{"formula": "V4CrCo", "sg": "P4/mmm", "case": "neutral oxygen in an interstitial position, 24-atom cell, from the pure elements", "xc": "r²SCAN+rVV10", "energy of formation [eV]": -2.71}
{"formula": "Hf2BTe", "sg": "R-3m", "case": "neutral Te-on-B antisite, 28-atom cell, from the pure elements", "xc": "r²SCAN+SOC", "remark": "doubtful: it includes the strain energy of another functional's geometry", "energy of formation [eV]": 1.08}
{"formula": "LiScNiSi", "sg": "F-43m", "case": "neutral missing nickel atom, 32-atom cell, from the pure elements", "xc": "r²SCAN", "energy of formation [eV]": 1.96}
{"formula": "Ta3Mo", "sg": "Fm-3m", "case": "neutral missing tantalum atom (next to 8 Ta), 32-atom cell, Ta-rich", "xc": "PBEsol", "energy of formation [eV]": 2.65}
{"formula": "Au2Zn3Sn2", "sg": "P63/mmc", "case": "neutral O interstitial, 42-atom cell, from the pure elements", "xc": "vdW-DF-C09", "remark": "doubtful: it includes the strain energy of another functional's geometry", "energy of formation [eV]": -1.78}
{"formula": "ordered Hf0.25Ti0.75Si", "sg": "Pmc21", "case": "neutral missing titanium atom (site 1 of 2), 32-atom cell, from the pure elements", "xc": "r²SCAN", "energy of formation [eV]": 3.51}
{"formula": "PdNi2Se2", "sg": "C2/m", "case": "neutral missing palladium atom (site 1 of 3), 40-atom cell, from the pure elements", "xc": "rev-vdW-DF2", "remark": "doubtful: it includes the strain energy of another functional's geometry", "energy of formation [eV]": 0.77}
{"formula": "ordered Cd0.6Hg0.4S0.8Te0.2", "sg": "Imm2", "case": "neutral lithium in an interstitial position, 30-atom cell, from the pure elements", "xc": "SevenNet-l3i5 (machine-learned potential)", "energy of formation [eV]": -1.24}
{"formula": "MgPtCu4", "sg": "F-43m", "case": "neutral missing platinum atom, 24-atom cell, from the pure elements", "xc": "HSE06", "remark": "doubtful: it includes the strain energy of another functional's geometry", "energy of formation [eV]": 2.43}
{"formula": "Mg4LaGa3", "sg": "P4/mmm", "case": "neutral missing gallium atom (9-fold site), 32-atom cell, from the pure elements", "xc": "OFR2", "remark": "doubtful: it includes the strain energy of another functional's geometry", "energy of formation [eV]": 1.93}
{"formula": "Pd3CuZn", "sg": "Cmcm", "case": "neutral missing zinc atom, 30-atom cell, from the pure elements", "xc": "r²SCAN", "energy of formation [eV]": 2.52}
{"formula": "InAl5PAs5", "sg": "P3m1", "case": "neutral interstitial arsenic, 48-atom cell, from the pure elements", "xc": "LDA", "remark": "doubtful: it includes the strain energy of another functional's geometry", "energy of formation [eV]": 2.43}